RbBC7 in Amm2
functional: DFT (PBEsol)
crystal density: 2.417 g cm⁻³
average nearest-neighbor distance: 1.628 Å
a-axis length: 5.598 Å
unit cell dimension b: 5.054 Å
c-axis lattice parameter: 8.757 Å
Rb-site bond length averaged over the 12 nearest neighbours: 3.164 Å

tetragonal PbBe2Ge2 in P4/nmm, +3% uniaxial strain parallel to [100]
functional: PW91
remark: doubtful: the k-mesh, or the interpolation on it, may be too coarse
D(E) averaged from about 0.2 eV below to about 0.2 eV above E_F: 0.196 states/eV per atom

rhombohedral PbGe in R3m
functional: DFT (PBE)
D(E) averaged from about 0.2 eV below to about 0.2 eV above E_F: 0.251 states/eV per atom

CdI2, sheet, +0.75% biaxial strain in its plane
functional: DFT (PBEsol)
min. optical phonon freq. at Γ (imag. as negative): 51.73 1/cm